When the band of the symmetric C-H stretch of CH3 bonded to Si (one mode per cell) at the reacting site after the step SiH3CH3(g) → SiH3* + CH3* (at two bonded surface atoms (bare Si and bare Si)) on Si(110) slab with H atoms on the remaining surface sites (cell area 1.3 nm²) is calculated with GGA-PBEsol (remark: not checked against measurements; the product may have lower forms; rough, from few k-points), the infrared intensity per cell, sum of the two in-plane polarizations is 6.1 km/mol.
We ran transition-state theory on r²SCAN+rVV10 on a lone Co adatom on the Pt-alloyed Ru(0001) surface, with Pt in 25% of top-layer sites (remark: not checked against measurements; the added element's arrangement is assumed) and found that its site-to-site jump frequency per path along the easiest direction at 25 °C is 2e+07 s⁻¹, its site-to-site jump frequency per path along the easiest direction at 100 °C is 2.1e+08 s⁻¹, its site-to-site jump frequency per path along the easiest direction at 250 °C is 3.1e+09 s⁻¹ and its site-to-site jump frequency per path along the easiest direction at 400 °C is 1.4e+10 s⁻¹.
When the reaction O-H* + NbF5 → O-NbF4* + HF (first ligand exchange) on hydroxylated monoclinic HfO2(-111) surface bearing 2.3 terminal OH and 2.3 bridging OH per nm² (1.31 nm² supercell) is calculated with RPBE//r²SCAN+rVV10 (remark: r2SCAN+rVV10 missed its lab check on barriers; other bonds change too), the reaction barrier with respect to the adsorbed initial state is 0.82 eV and the overall activation energy (maximum energy increase from any state to any later state, including desorption) is 0.82 eV.
When vacancy-mediated Pd diffusion in zirconium carbide (space group Fm-3m, no. 225) (Zr-site substitutional–vacancy pair, vacancy also on the Zr site) is calculated with r²SCAN, the Bader atomic charge of palladium in the transition-state configuration is -0.20 e, the Pd magnetic moment at the saddle point is 0 μ_B, the defect relaxation volume in the saddle-point configuration is 1.6 Å3 and the shortest Pd–C separation in the transition-state geometry is 2.30 Å.
When an ordered monolayer of the phosphonic acid C6H7O3P (R-PO(OH)2 → RPO3* + H2, R = phenyl) on bare Au(111) substrate (4.58 molecules/nm², 2 per cell) is calculated with r²SCAN+rVV10 on rev-vdW-DF2 geometries (remark: this kind of calculation missed its lab check; such changes were mostly too negative; without the herringbone reconstruction), the change in work function after coating (Δφ) is 0.08 eV.
When Bi-site Be in Aurivillius-phase strontium bismuth tantalate (space group Cmc21, no. 36) (each chemical potential set to the energy per atom of the pure element) is calculated with r²SCAN with HSE06 band edges (remark: not checked against measurements), the formation energy for EF in the middle of the band gap is -1.05 eV and the favored charge state for the Fermi level at the gap center is -1 e.
When the band of the O-H stretch of OH bonded to two Al (3 modes per cell) at the reacting site after the step O-H* + (O)2MoF4* → (O)3MoF3* + HF (earlier: MoF6 binds at O-H and loses F as HF, then the grafted group loses F as HF to another O-H) on hydroxylated α-Al2O3(0001) surface with 15.3 bridging OH groups per nm² (cell area 1.4 nm²) is calculated with r²SCAN+rVV10 (remark: the product may have lower forms), the mean bond distance of the stretching bonds is 0.961 Å and the Cartesian interatomic force constant along the bond is 49.4 eV/Å².
When HCOOH* → CHOH* + O* on acac-precovered Ir(211) (1.6 acac/nm²) (1.82 nm² cell, acac: acetylacetonate) is calculated with RPBE//rev-vdW-DF2 (remark: the layer has a lower arrangement that the search missed; counts from the reactant's rearranged layer; the top may be too high, as its layer is in a higher form than the reactant's; the search may have missed a lower arrangement of the layer; the clean surface's cell may differ in width), the ΔEa,app (covered − clean), with gas-phase reference states is 0.15 eV.
We ran RPBE//rev-vdW-DF2 on the reaction CoCp2(g) + 10 HCOOH(g) → Co(s) + 20 CO(g) + 15 H2(g) (remark: this method missed its lab check, putting depositions too far uphill) and found that its electronic contribution to the reaction energy is 19.45 eV, its Gibbs free energy change at 200 °C for gaseous reactants and products each at 1 bar is -0.39 eV, its Gibbs free energy change at 300 °C for gaseous reactants and products each at 1 bar is -3.71 eV and its Gibbs free energy change at 400 °C for gaseous reactants and products each at 1 bar is -7.05 eV.
When the reaction SiCl3N(C(CH3)(NCH3))(CH3)* → Me-amd* + SiCl3* on Ni/Si-terminated NiSi(010) (axes b < a < c) (Me-amd: N,N'-dimethylacetamidinate) is calculated with rev-vdW-DF2 (remark: the saddle is mainly another motion than the bond's breaking), the breaking N-Si bond distance at the TS is 1.88 Å, the imaginary frequency of the transition state (magnitude, rigid slab) is 66 cm^-1, the net adsorbate charge at the transition state from Bader analysis is -0.59 e and the zero-point energy correction to the forward activation energy is -0.02 eV.
We ran r²SCAN+rVV10 on the etch step *Ga + *NH2 + HBr(g) → *Ga-Br + NH3(g) (HBr turning NH2 into NH3) on GaN (0001) face bearing NH3 on one in four first-layer Ga atoms and NH2 on all the others (1.05 nm² surface cell) (remark: the polar slab has an unscreened field; the saddle covers only a later part of the step; the saddle may be that of another motion) and found that its ZPVE correction to the energy barrier measured from the first point of the pathway is 0.04 eV and its ΔZPE‡ (separated reactants → TS) is 0.24 eV.
We ran LAK with a full core hole on r²SCAN geometries on an O atom (neighbours Zn at 2.00 Å (which has 3 O), Zn at 2.02 Å (4 O), In at 2.11 Å (4 O), In at 2.31 Å (6 O); 2.66 Å from the defect) at an O vacancy (charge 0; the missing O was bonded to 2 In and 2 Zn; nearest metals In at 1.8 Å, Zn at 1.8 Å, Zn at 2.5 Å, In at 2.7 Å and Zn at 3.1 Å) in amorphous In-Zn oxide (In:Zn = 1:2) (remark: such values missed their lab check; a learned potential made the glass) and found that its O K-edge absorption onset shift relative to the same atom without the defect is -0.45 eV and its O K-edge XAS centroid shift vs. the same atom in the defect-free structure is -0.20 eV.
We ran ωB97M-V//r²SCAN+rVV10 on the reaction CaCl2* + pyridine(g) → CaCl2(py)* (py = pyridine) at a top Ca atom (originally bonded to 5 O) on clean CaO(100) (1.37 nm² surface cell) (remark: not checked against measurements; a state may be metastable) and found that its reaction energy of the ligand's uptake is -0.95 eV.
When an O atom (bonded to 2 In and 2 Zn at 1.98 to 2.23 Å) in amorphous In-Zn oxide (In:Zn = 1:3) (defect-free, quenched sample 7) is calculated with r²SCAN with semicore states (remark: such values missed their lab check; a learned potential made the glass), the oxygen-17 quadrupolar coupling C_Q is 2.02 MHz.
We ran ωB97M-V//ωB97X-D3(BJ) on the gas-phase dissociation WO2(NEt2)2⁺ → WO(NEt2)2⁺ + O (remark: not checked against measurements) and found that its dissociation energy at 0 K is 5.36 eV.
When the CH2C(CH2)NH* → CH2C(CH2)N* + H* step on the (001) face of Al/Cu-terminated η2-CuAl, indexed with b < c < a is calculated with RPBE//rev-vdW-DF2 (remark: not checked against measurements), the ΔE_rxn (species adsorbed separately) is 0.49 eV.